Calculated properties

Formula	Space group	Case	Functional	Result
monoclinic gallium sesquioxide	-	Cr_Ga center, charge +1, spin 1, on the Ga site with 6 O at a mean 2.00 Å, about Cs symmetry	HSE06 hybrid DFT	integrated spin density summed over all Cr sites 2.02 electrons; integrated spin density summed over all Ga sites 0.03 electrons; integrated spin density summed over all O sites -0.05 electrons
indium gallium zinc oxide	P2/m, monoclinic	Cr_Ga center, Ga and Zn ordered in rows, charge 0, spin 3/2, about Cs symmetry	HSE06 hybrid DFT	integrated spin density summed over all Cr sites 2.82 electrons; integrated spin density summed over all Ga sites 0.02 electrons; integrated spin density summed over all In sites 0.01 electrons; integrated spin density summed over all O sites 0.14 electrons; integrated spin density summed over all Zn sites 0.01 electrons
β-trisilicon tetranitride	-	Cr_Si center, charge -1, spin 3/2, about Cs symmetry	HSE06 hybrid DFT	integrated spin density summed over all Cr sites 2.72 electrons; integrated spin density summed over all N sites 0.18 electrons; integrated spin density summed over all Si sites 0.10 electrons
α-quartz SiO2	P3221	Cr on Si's site, charge -2, spin 2, about C2 symmetry	DD-PBE0 on HSE06 geometries	integrated spin density summed over all Cr sites 3.71 electrons; integrated spin density summed over all O sites 0.27 electrons; integrated spin density summed over all Si sites 0.02 electrons